Calculated properties

Within r2SCAN+rVV10, a loss peak (mostly the Si-H stretch of SiH bonded to three Si) in the infrared difference spectrum (after less before, reacting groups only, field normal to the surface, 20 cm-1 line width) of the step SbH3(g) → SbH2* + H* (at two bonded surface atoms (bare Si and bare Si)) on otherwise H-covered Si(110) (1.3 nm² cell) (remark: the product may have lower forms) is found to have a harmonic vibrational frequency of 2161 cm^-1.

Within r2SCAN+rVV10, a gain peak (mostly the O-H stretch of hydrogen-bonded OH bonded to Si; the higher in wavenumber of 2 such) in the infrared difference spectrum (after less before, reacting groups only, field normal to the surface, 20 cm-1 line width) of the step O-H* + SiMe2(NMe2)2 → O-SiMe(NMe2)2* + CH4 on amorphous SiO2 surface carrying 4.1 × 10¹⁴ OH/cm² (1.5 nm² cell) (remark: such values missed their lab check in r2SCAN+rVV10; one small patch, and a learned potential made the glass; the product may have lower forms) is found to have a harmonic vibrational frequency of 3458 cm^-1.